crystal  space group  case  method  remark  result
Zn2Si2BN5  P2_1, no. 4  species: H2 H2O  r2SCAN  -  energy release (−ΔE) on reactive uptake of H2 0.09 eV per molecule; first-step gravimetric H2 capacity 1.51 %; energy release (−ΔE) on reactive uptake of H2O 1.37 eV per molecule; first-step gravimetric H2O capacity 26.9 %
Cu11O6  P-3m1  species: H2 O2  r2SCAN  -  energy release (−ΔE) on reactive uptake of H2 1.61 eV per molecule; first-step gravimetric H2 capacity 1.52 %; energy release (−ΔE) on reactive uptake of O2 3.04 eV per molecule; first-step gravimetric O2 capacity 10.1 %
Zr5Ge3Si  P63/mcm  -  r2SCAN  the crystal is unstable  energy release (−ΔE) on reactive uptake of H2 2.66 eV per molecule